Simulation summary

Calculations on orthorhombic MgAgO2 in Cmmm with DFT (PBEsol) yield an enthalpy of formation of -1.38 eV/atom.